Computed values

DD-r2SCANH with spin-orbit coupling predicts that Cl6Cu2Pt (space group R-3, rhombohedral) has a calculated electronic band gap of 1.82 eV.

HSE06 gives CuSi4P3 (space group Pc) a calculated electronic band gap of 0.73 eV.

When FeAsS (P21/c) is measured, the band gap is 0.78 eV. HSE06 gives arsenopyrite (iron sulfarsenide) a calculated electronic band gap of 1.28 eV.

r2SCAN+rVV10 predicts that AgGdS2 (space group I41md, tetragonal) has a calculated direct gap E_g^dir of 1.29 eV.

r2SCAN+U predicts that AgCuLiMnO4 (space group Pm, monoclinic) has an atomic volume of 10.7 Å3/atom.

r2SCAN0 predicts that CdF7TlZr (space group Cmcm, orthorhombic) has a calculated electronic band gap of 7.43 eV.

r2SCAN gives Mg3Ta6O11 (space group P-3m1) an enthalpy of formation of -2.68 eV per atom.

r2SCAN predicts that NSe2TlV2 (space group P4/mmm, tetragonal) has a maximum atomic magnetic moment μ_max of 1.26 μ_B, a saturation magnetic polarisation J_s of 0.00 T, an abs(P(E_F)) of 0.0 % and a lowest energy among non-FM spin configurations, referenced to FM of -33 meV per magnetic atom.

PBE gives MAX-phase InNZr2 an enthalpy of formation of -1.09 eV per atom.

r2SCAN gives Na5O4Sc (space group Pmmn, orthorhombic) an enthalpy of formation of -2.03 eV per atom.

Experiment gives Ag2Se (orthorhombic, P212121) a band gap of 0.15 eV. PBE predicts that silver(I) selenide (space group Im-3m, cubic) has a calculated direct gap E_g^dir of 2.24 eV.

PBE gives CoFe3P2 (space group Pmc21, orthorhombic) an atomic volume of 10.8 Å3/atom.

G0W0 with the Bethe-Salpeter equation (from r2SCAN) gives potassium calcium bromide (space group Pm-3m, cubic) (remark: estimated for the indirect exciton, with the direct one at 6.36 eV) a calculated E_g^opt (G0W0+BSE) of 6.03 eV.

r2SCAN+U+rVV10 gives Br6MnNb (space group C2, monoclinic) (remark: the magnetic order is undecided) a magnetic moment per atom of 0.00 μB/atom.

r2SCAN+rVV10 predicts that Cs2KGaF6 (space group Fm-3m) has a calculated electronic band gap of 7.45 eV.

HSE06 gives I3O13TlV2 (space group Ima2, orthorhombic) a calculated electronic band gap of 2.66 eV.

r2SCAN gives I2NNaSr2 (space group R-3m, rhombohedral) an enthalpy of formation of -1.33 eV per atom.

r2SCAN gives Mn3Cr2O8 (space group C2/m) a calculated electronic band gap of 0.00 eV.

r2SCAN predicts that MgAlBO4 (space group I-4) has an enthalpy of formation of -2.94 eV per atom.

PBE gives CrPdPt (space group P4mm, tetragonal) a mass per unit volume of 13.41 g/cc, an E_hull (compound itself excluded from the hull) of -2 meV per atom, a cohesive energy (E_coh) of 4.68 eV per atom and an electronic DOS g(E_F) of 0.95 per eV per atom.

r2SCAN+rVV10 gives NbC10F5 (space group Cmmm) an enthalpy of formation of -1.19 eV per atom.

r2SCAN+U predicts that CsF4Ni (space group Pmma, orthorhombic) has an enthalpy of formation of -2.34 eV per atom.

r2SCAN predicts that Br8Li2Ti3 (space group P3m1, trigonal) has a maximum atomic magnetic moment μ_max of 1.18 μ_B, a saturation magnetic polarisation J_s of 0.00 T and a lowest energy among non-FM spin configurations, referenced to FM of -44 meV per magnetic atom.

HSE06 predicts that F6HgPd2 (space group R3, rhombohedral) has a calculated direct gap E_g^dir of 3.17 eV and a mass per unit volume of 6.08 g/cc.